Simulation summary

crystal; symmetry; functional; remark; ω_max(Γ) [cm⁻¹]
SrLaAu3; Cmcm, #63; DFT-PBEsol; without LO-TO splitting; 140
BaSrAl2; Cmcm; MACE-MPA-0 (machine-learned potential); without LO-TO splitting; 298
Co3Ga2Al; P4/mmm, #123; PET-OMat-S (machine-learned potential); without LO-TO splitting; 348
ScZrZn3; Cmcm; DFT-PBEsol; without LO-TO splitting; 252
BaAg2Zn2; I4/mmm, #139; DFT-PBEsol; without LO-TO splitting; 160
Sr5Ga2; C2/c, #15; PET-OMAD-S (machine-learned potential); without LO-TO splitting; 130
Mg3Ag2Ga9; C2/m; DFT-PBEsol; without LO-TO splitting; 224
Hf2NiC; Cmcm, #63; PET-OMat-S (machine-learned potential); without LO-TO splitting; 616